DFT results

Within r2SCAN+rVV10//rev-vdW-DF2, the elementary step CCHO* + O* → CCO* + OH* on Ir(211) (remark: the same calculation in rev-vdW-DF2 missed its lab check) is found to have an E_act vs. separately adsorbed reactants of 1.83 eV.